[ωB97M-V//ωB97X-D3(BJ)] the gas-phase ion-pair formation e⁻ + Hf(MeCp)2 → Hf(MeCp)⁺ + MeCp⁻ + e⁻ (remark: not checked against measurements; a ground state's spin is unsure; spin-contaminated): thermochemical threshold energy at 0 K = 8.72 eV
[rev-vdW-DF2] Zn(C2H5)(hfac)* → Zn(C2H5)* + hfac* on the Ru(0001) surface, hfac: hexafluoroacetylacetonate (remark: this method puts whole depositions too far uphill): reaction energy (each species adsorbed separately) = -0.07 eV
[r2SCAN ΔSCF on r2SCAN+rVV10 geometries] bare, unpassivated (110) NiAl, surface Al atom (bonded to 6 Ni and 4 Al, and to F of the adsorbate; 0.1 Å above the adsorbate-free surface's top heavy atom) beside intact adsorbed SiMe3F, coverage 1.08 per nm² (remark: its lab check passed, but had no case like this): core-level Al 2p3/2 binding-energy shift (relative to the substrate's own line) = 0.43 eV, initial-state part of the Al 2p3/2 shift (relative to the substrate's own line) = 0.61 eV, final-state (screening) part of the Al 2p3/2 shift (relative to the substrate's own line) = -0.18 eV
[CCSD(T)//ωB97X-D3(BJ)] reaction SeH(SH)(g) → Se(SH)(g) + H(g) (remark: not checked against measurements): bond dissociation energy at 0 K = 2.86 eV
[B2GP-PLYP-D3(BJ)//ωB97X-D3(BJ)] ion-pair production in the gas phase (e + SF5 → SF4⁺ + F⁻ + e) (remark: not checked against measurements): thermochemical threshold energy at 0 K = 9.97 eV
[RPBE//r2SCAN+rVV10] HfF4(100), reaction Hf(Me2amd)3* + F* → Hf vacancy + HfF(Me2amd)3(g) (Me2amd = N,N'-dimethylacetamidinate) at a top Hf atom (originally bonded to 6 F), 1.52 nm² cell (remark: not checked against measurements; a state may be metastable): desorption energy of the etch product = -0.60 eV
[DFT-r2SCAN] CdS (cadmium sulphide) (P63mc), (0001) intrinsic stacking fault with ...ABABCBCB... stacking, under 3% compressive strain along the plane's normal, counting the work against that constant stress (remark: not checked against measurements): fault energy = 7.6 mJ/m²
[PBEsol on r2SCAN+rVV10 geometries] rutile TiO2 with 2 Sc for Ti and 1 Mo for Ti in 8 formula units, lowest arrangement found, stress-free, space group Imm2, the ideal rutile cell's axes a ≤ b (remark: not checked against measurements): mean Born effective charge of Ti along a = 5.45 e, mean Born effective charge of Ti along b = 5.45 e, mean Born effective charge of Ti along c = 6.43 e, mean Born effective charge of Mo along a = 6.03 e, mean Born effective charge of Mo along b = 6.03 e, mean Born effective charge of Mo along c = 6.81 e
[r2SCAN+rVV10] carbon-doped HfO2, monoclinic P21/c polymorph, 6.25% cation-site doping, stress-free, one quasi-random Hf30C2O64 cell: effective coordination number of C = 3.0, mean bond length of C = 1.284 Å, effective coordination number of Hf = 6.6, mean bond length of Hf = 2.123 Å, effective coordination number of O = 3.1, mean bond length of O = 2.041 Å
[scalar-relativistic MP2] isolated neutral P–Cu atom pair, lowest electronic state found, relative to the separate atoms (remark: not checked against measurements): interaction energy (1.1 Å apart) = 35.34 eV, interaction energy (1.2 Å apart) = 21.86 eV, interaction energy (1.3 Å apart) = 13.04 eV, interaction energy (1.4 Å apart) = 7.243 eV, interaction energy (1.5 Å apart) = 3.425 eV, interaction energy (1.6 Å apart) = 0.981 eV
[HISS] a stack of Si3N4 on Si(001), interface 2 (remark: one small model of the interface; the same calculation in HSE06 missed its lab check): valence band offset (VBM of Si less that of amorphous Si3N4) = 1.72 eV, conduction band offset (CBM of amorphous Si3N4 less that of Si) = 2.15 eV
[r2SCAN-D4//PBE0-D3(BJ)] gas-phase reaction BiMe2Cl → BiMe2 + Cl (remark: not checked against measurements): bond dissociation enthalpy at 298 K = 330.5 kJ/mol
[PBE0-D3(BJ)//ωB97X-D3(BJ)] gaseous WO(NMe2)⁻, triplet, anion of: (dimethylamido)oxotungsten (remark: the singlet is spin-contaminated, so the true gap is probably about twice this; a ground state's spin is unsure): electronic energy of the singlet relative to the triplet = 0.25 eV
[r2SCAN with HSE06 band edges] zinc-blende AlP (F-43m), interstitial As (remark: a lower state may be missing; the guest may have taken a host atom's site): highest stable charge = 3 e
[DFT-HSE06] monoclinic hafnia, Ni in an interstitial position (Ni_i), charge -1, spin 1/2, about C1 symmetry, nucleus: Hf with 7 O at 2.04 to 2.29 Å, 4.24 Å from the atom with the most spin (remark: this charge is never the stable one): net spin on the atom (in its Voronoi cell) = 0.021 electrons, net s spin on the atom (in its PAW sphere) = 0.001 electrons, net p spin on the atom (in its PAW sphere) = 0.001 electrons, net d spin on the atom (in its PAW sphere) = 0.021 electrons
[r2SCAN+rVV10] freestanding (111)-oriented Hf0.5Zr0.5O2 thin film 5 cation layers thick, cut from the ferroelectric orthorhombic Pca2_1 phase, polar axis c, Hf and Zr in alternate planes, at +1.5% biaxial strain, with 1 × (OH⁻ added on the positive face and H⁺ added on the negative face) per 47 Å² cell (remark: not checked against measurements): change from the bulk in the spacing between cation layers 1 and 2 (counted from the polarization's positive face) = 0.6 %, change from the bulk in the spacing between cation layers 2 and 3 (counted from the polarization's positive face) = -0.3 %, change from the bulk in the spacing between cation layers 3 and 4 (counted from the polarization's positive face) = 0.1 %, change from the bulk in the spacing between cation layers 4 and 5 (counted from the polarization's positive face) = -0.4 %
[r2SCAN+rVV10] wurtzite-structure Al0.75Sc0.25N with 4.17% of its cation sites occupied by Lu, stress-free, one quasi-random Al34Sc12Lu2N48 cell, uniform polarization reversal through the layered hexagonal structure: mean travel of the anions relative to the cations = 1.085 Å, effective charge of an anion over its travel = -3.00 e
[LAK on r2SCAN geometries] a-InGaZnO4 cooled at a rate of 270 × 10¹² K/s, Zn atom (bonded to 4 O; 3.85 Å from the defect) at interstitial H (charge -1; as H on metal; nearest metals Ga at 1.6 Å, Ga at 2.0 Å, In at 2.6 Å, Zn at 3.5 Å and Zn at 3.5 Å) (remark: such values missed their lab check; a learned potential made the glass; usually not the lowest form at this charge): quadrupole coupling C_Q of ⁶⁷Zn = 19.1 MHz
[r2SCAN+rVV10] α-cristobalite SiO2(101) with 4.9 single silanols per nm², after adsorbing 2.5 HCl per nm², 1.63 nm² cell: number of broken back bonds in the cell = 0.0
[RPBE//rev-vdW-DF2] CH2C(O)CHO* dissociation to CH2C(O)CO* + H* at the (111) surface of copper (remark: not checked against measurements): reaction energy (each species adsorbed separately) = 0.61 eV
[RPBE ΔSCF on r2SCAN+rVV10 geometries] 0.5 ML O(3-fold hollow)/Mo(110)-(2×1), surface Mo atom (bonded to O and 10 Mo, and to 2 N of the adsorbate; 1.1 Å below the adsorbate-free surface's top heavy atom) beside intact adsorbed benzotriazole, coverage 0.89 per nm² (remark: its lab check passed, but had no case like this): core-level Mo 3d5/2 binding energy (from the Fermi level, calibrated to one measured line) = 228.16 eV, core-level Mo 3d5/2 binding-energy shift (relative to the substrate's own line) = 0.26 eV
[DFT-r2SCAN] Ga2O3 (amorphous), O atom (bonded to 3 Ga; 3.12 Å from the defect) at an O vacancy holding one H (charge +1; as H on metal; the missing O was bonded to 4 Ga; nearest metals Ga at 1.8 Å, Ga at 2.1 Å, Ga at 2.2 Å, Ga at 2.3 Å and Ga at 3.4 Å) (remark: such values missed their lab check; a learned potential made the glass): quadrupole coupling C_Q of ¹⁷O = 5.08 MHz, field-gradient asymmetry η = 0.12
[transition-state theory on r2SCAN+rVV10] amorphous Al2O3 film surface with an areal OH density of 7.2/nm², H2 adsorbed on a full inhibitor layer of benzotriazole (bound by benzotriazole + OH* → C6H4N3* + H2O; 3.6 per nm²), 1.11 nm² cell, gas at 10 Pa (remark: this method missed its lab check on layers' densities and losses; includes a surface proton's move; one patch of a glass that a learned potential made; the slab has a lower form): log10 of the equilibrium fractional coverage by the intact molecule, ignoring reactions (250 °C) = -8.0
[transition-state theory on rev-vdW-DF2//r2SCAN+rVV10] wurtzite CoO(0001) with 5.7 bridging OH per nm² (a model of cobalt's native oxide), reaction O-H* + Ru(tmm)(CO)3 → O-Ru(CO)3(tmm·H)* (Ru(tmm)(CO)3 = tricarbonyl(trimethylenemethane)ruthenium) at a full inhibitor layer of acetylacetone (enol) (bound by Hacac + OH* → C5H7O2* + H2O; 2.8 per nm²), 1.40 nm² cell, gas at 10 Pa (remark: not checked against measurements; from a constrained structure, not a true saddle; other bonds change too; this method nearly closes the oxide's gap; with estimated vibrations): Arrhenius activation energy of the reaction from the adsorbed state (250 °C) = 2.55 eV, log10 of the rate constant of the reaction from the adsorbed state in s⁻¹ (250 °C) = -11.6, log10 of the reverse rate constant in s⁻¹ (250 °C) = -5.7, log10 of the reaction probability per collision (250 °C) = -25.3
[ωB97M-V//ωB97X-D3(BJ)] ion-pair production in the gas phase (e + Si(SiH3)F3 → Si(SiH3)F2⁺ + F⁻ + e) (remark: not checked against measurements): thermochemical threshold energy at 0 K = 10.82 eV
[HSE06 + Boltzmann transport with a constant relaxation time] Li2Ca (Fd-3m), r2SCAN structure (remark: the same calculation in r2SCAN missed its lab check on Hall coefficients for a constant mean free path): ordinary weak-field Hall coefficient at 295 K (negative if electron-like) = -1.71 ×10⁻¹⁰ m³/C
[PBE0-D3(BJ)] gas-phase reaction Pt(thd)2 → Pt(thd) + thd, thd: 2,2,6,6-tetramethyl-3,5-heptanedionato: Pt-O distance to the leaving ligand in the reactant = 1.971 Å, total Wiberg-Mayer bond order to the leaving ligand = 0.88, Bader charge on the leaving ligand in the reactant = -0.51 e, electronic dissociation energy to unrelaxed fragments = 554 kJ/mol
[ωB97M-V//ωB97X-D3(BJ)] gaseous RuClBr2, name: dibromochlororuthenium (remark: a ground state's spin is unsure): change in the cation's energy on relaxing from the neutral's geometry = -0.13 eV
[optB88-vdW//rev-vdW-DF2] P overlayer of adatoms on Si-terminated Mo5Si3(110), 1.01 nm² cell (remark: not checked against measurements): mean formation energy per adsorbate (15.9 per nm², against PH3(g) and H2(g)) = -0.33 eV, mean formation energy per adsorbate (16.9 per nm², against PH3(g) and H2(g)) = -0.30 eV, mean formation energy per adsorbate (17.9 per nm², against PH3(g) and H2(g)) = -0.23 eV
[RPBE + transition-state theory with r2SCAN vibrations] AuAl (P21/m), complex of one Au atom on an Al site and one Al vacancy, cell with β = 92° (remark: the same calculation in r2SCAN missed its lab check on diffusion in compounds; a lower path may exist): log10 of the defect's own diffusion coefficient in cm²/s at 300 °C (across (001)) = -9.0
[B2GP-PLYP-D3(BJ)//ωB97X-D3(BJ)] the gas-phase dissociative ionization e⁻ + AsH2Me → AsH2⁺ + CH3 + 2 e⁻ (remark: not checked against measurements): thermochemical threshold energy at 0 K = 11.93 eV
[r2SCAN ΔSCF on HSE06 geometries] bilayer of a-Al2O3 on top of a-In3GaZn2O8, O atom (bonded to 1 H at 1.01 Å, 1 Zn at 2.02 Å and 2 In at 2.12 to 2.41 Å; bonded to the added H; 6.6 Å into the amorphous In3GaZn2O8 from the interface) at Sn on In's site with added H (charge +2; 7.1 Å into the amorphous In3GaZn2O8 from the interface) in a stack (remark: atoms' shifts narrowly missed their lab check; one small model of the interface): core-level O 1s binding-energy shift (relative to the same atom without the defect) = 2.35 eV